First-principles data

anatase-type TiO2 with a clean exposed (101) plane, ordered monolayer of the carboxylic acid C12H22O2 (R-COOH → RCOO* + H*, R = undec-10-enyl, H* on a surface anion), Γ = 5.17 molecules nm⁻², 2/cell by rev-vdW-DF2 (remark: this kind of calculation missed its lab check; such tilts were far too large) => average tail tilt angle from the surface normal 28 degrees